DFT results

compound, symmetry, functional, net magnetization [μB/atom]
zinc-blende beryllium selenide, -, HSE, 0.00
Li2MgTiO4, "C2, monoclinic", r²SCAN, 0.00